amorphous InGaO_x (In/Ga = 1/2), O atom (bonded to 3 Ga; 3.72 Å from the defect) at an O vacancy holding one H (charge +1; as H on metal; the missing O was bonded to 1 In and 2 Ga; nearest metals Ga at 1.9 Å, In at 2.2 Å, Ga at 2.3 Å, Ga at 3.1 Å and Ga at 3.7 Å)
functional: DFT (r2SCAN)
remark: not checked against measurements; a learned potential made the glass; without the cell's charged background, about 0.2 eV higher per unit of positive charge; with the core hole its sign may differ
initial-state O 1s binding-energy shift (relative to its element's mean in the defect-free film): 0.83 eV
initial-state O 1s binding-energy shift (relative to the same atom without the defect): 0.01 eV

the gas-phase dissociative electron attachment e⁻ + Pt(OH)(hfac) → Pt(hfac) + OH⁻, hfac: hexafluoroacetylacetonato
functional: ωB97M-V//ωB97X-D3(BJ)
remark: not checked against measurements
thermochemical threshold energy at 0 K: 1.67 eV

SnSSe-on-SnS$_{2}$ bilayer, with the SnSSe layer ordered S-Sn-Se upward, going from AbC AcB to AbC BaC stacking by sliding, sites lettered from the bottom, anions in capitals, strained to a common lattice
functional: rev-vdW-DF2
remark: not checked against measurements; sensitive to the choice of valence shells
interlayer binding energy (in AbC BaC stacking): 17.32 meV/Å²
sliding barrier (out of AbC BaC stacking): 23.22 meV per unit cell
sliding barrier per area (out of AbC BaC stacking): 1.942 meV/Å²
sliding barrier (out of AbC AcB stacking): 18.47 meV per unit cell
peak interlayer shear stress (out of AbC BaC stacking): 442 MPa

HfZrO$_{4}$ (P2$_{1}$, no. 4), Bi substituting for Hf (Bi$_\text{Hf}$), an ordered alloy
functional: hybrid DFT (HSE06)
remark: spin-orbit coupling matters here, and is left out; the host's gap may be too narrow; this method missed its lab check
transition level above valence band (+1/-1): 1.99 eV
transition level below conduction band (+1/-1): 3.75 eV